First-principles data

amorphous Hf$_{12.3}$Al$_{10.9}$Si$_{9.1}$Zr$_{2.8}$O$_{64.9}$ | r2SCAN+rVV10 (remark: a learned potential made the glass) | high-frequency relative permittivity (ε$_∞$): 3.30 | zero-frequency dielectric constant: 10.8
amorphous Ta89Si11 oxide | DFT-r2SCAN (remark: a learned potential made the glass) | zero-frequency dielectric constant: 16.590
amorphous Hf$_{22.9}$Sr$_{13.3}$Sc$_{1.9}$O$_{61.9}$ | r2SCAN+rVV10 (remark: a learned potential made the glass) | minimum thermal conductivity κ$_{min}$ at 300 K from the Cahill model: 0.79 W m⁻¹ K⁻¹ | Cahill–Pohl κ$_{min}$ in the high-temperature limit: 0.86 W m⁻¹ K⁻¹ | P-wave velocity V$_P$: 4.49 km/s | S-wave velocity: 2.34 km/s
amorphous Zr53La36Y11 oxide | r2SCAN with HSE06's shift (remark: a learned potential made the glass) | computed E$_{Tauc}$: 5.124 eV | refractive index n at λ = 633 nm: 2.129
amorphous SiC$_{0.351}$ (ρ = 2.487 g/cm³) | r2SCAN+rVV10 (remark: a learned potential made the glass) | harmonic vibrational heat capacity per unit mass at 100 K: 0.237 kJ/(kg K) | harmonic vibrational heat capacity per unit mass at 150 K: 0.411 kJ/(kg K) | harmonic vibrational heat capacity per unit mass at 200 K: 0.552 kJ/(kg K) | harmonic vibrational heat capacity per unit mass at 250 K: 0.659 kJ/(kg K) | harmonic vibrational heat capacity per unit mass at 300 K: 0.740 kJ/(kg K) | harmonic vibrational heat capacity per unit mass at 400 K: 0.845 kJ/(kg K)
amorphous germanium-tellurium-selenium (47 at.% Ge, 36 at.% Te and 17 at.% Se) | r2SCAN+rVV10 (remark: a learned potential made the glass) | harmonic vibrational heat capacity per unit mass at 100 K: 0.202 kJ/(kg K) | harmonic vibrational heat capacity per unit mass at 150 K: 0.233 kJ/(kg K) | harmonic vibrational heat capacity per unit mass at 200 K: 0.246 kJ/(kg K) | harmonic vibrational heat capacity per unit mass at 250 K: 0.253 kJ/(kg K) | harmonic vibrational heat capacity per unit mass at 300 K: 0.257 kJ/(kg K) | harmonic vibrational heat capacity per unit mass at 400 K: 0.261 kJ/(kg K)
amorphous germanium-silicon-tellurium-selenium (44 at.% Ge, 23 at.% Si, 20 at.% Te and 13 at.% Se) | r2SCAN+rVV10 (remark: a learned potential made the glass; its conductivities tend to be high) | minimum thermal conductivity κ$_{min}$ at 300 K from the Cahill model: 0.47 W m⁻¹ K⁻¹ | Cahill–Pohl κ$_{min}$ in the high-temperature limit: 0.49 W m⁻¹ K⁻¹ | P-wave velocity V$_P$: 3.65 km/s | S-wave velocity: 2.10 km/s
amorphous Si$_{33.5}$Mg$_{3.7}$O$_{47.1}$N$_{15.7}$ | r2SCAN+rVV10 (remark: a learned potential made the glass) | high-frequency relative permittivity (ε$_∞$): 2.59 | zero-frequency dielectric constant: 5.27
amorphous indium-germanium-tellurium (17 at.% In, 22 at.% Ge and 61 at.% Te) | r2SCAN+rVV10 (remark: a learned potential made the glass; this method failed its lab check; its conductivities tend to be low) | κ$_{AF}$(100 K): 0.134 W m⁻¹ K⁻¹ | κ$_{AF}$(150 K): 0.139 W m⁻¹ K⁻¹ | κ$_{AF}$(200 K): 0.141 W m⁻¹ K⁻¹ | κ$_{AF}$(250 K): 0.142 W m⁻¹ K⁻¹ | κ$_{AF}$(400 K): 0.143 W m⁻¹ K⁻¹ | κ$_{AF}$(500 K): 0.143 W m⁻¹ K⁻¹
amorphous B$_{0.495}$C$_{0.074}$N$_{0.432}$:H (5 at.% H, ρ = 2.951 g/cm³) | r2SCAN+rVV10 (remark: a learned potential made the glass) | pressure (p): 7.9 GPa
amorphous nickel-tungsten-tantalum-boron (50 at.% Ni, 10 at.% W, 6 at.% Ta and 34 at.% B) | DFT-r2SCAN (remark: a learned potential made the glass) | harmonic vibrational heat capacity per unit mass at 500 K: 0.369 kJ/(kg K) | harmonic vibrational heat capacity per unit mass at 600 K: 0.378 kJ/(kg K)
amorphous germanium-antimony-tellurium (10 at.% Ge, 36 at.% Sb and 54 at.% Te) | r2SCAN+rVV10 (remark: a learned potential made the glass; this method failed its lab check; its conductivities tend to be low) | κ$_{AF}$(600 K): 0.154 W m⁻¹ K⁻¹
amorphous Ta$_2$O$_5$, point defect Yb$_{Ta}$, averaged over sites, Fermi level at the valence band maximum, referenced to fcc Yb and bcc Ta | DFT-r2SCAN (remark: the same calculation in HSE06 failed its lab check; a learned potential made the glass) | formation energy E^f[X^q] at q = 0: 3.63 eV | formation energy E^f[X^q] at q = -1: 4.49 eV | formation energy E^f[X^q] at q = -3: 8.52 eV
amorphous Hf$_{20.1}$Ta$_{11.3}$O$_{68.6}$ | r2SCAN+rVV10 (remark: a learned potential made the glass) | mass per unit volume: 9.081 g/cc | E: 134.952 GPa | average cation coordination number: 6.311 | mean nearest-neighbour bond distance: 2.068 Å | formation energy: -3.463 eV per atom
amorphous antimony-selenium (45 at.% Sb and 55 at.% Se) | r2SCAN+rVV10 (remark: a learned potential made the glass; this method failed its lab check; its conductivities tend to be low) | κ$_{AF}$(600 K): 0.176 W m⁻¹ K⁻¹
amorphous Fe68Zr20Co12 | DFT-r2SCAN (remark: a learned potential made the glass) | harmonic vibrational heat capacity per unit mass at 500 K: 0.384 kJ/(kg K) | harmonic vibrational heat capacity per unit mass at 600 K: 0.387 kJ/(kg K)